Crystal	Space group	Functional	Remark	Total-energy difference E − E(ordered I212121) [meV per atom]
CuAlSTe	Pmm2	MS0	doubtful: it includes the strain energy of another functional's geometry	11.31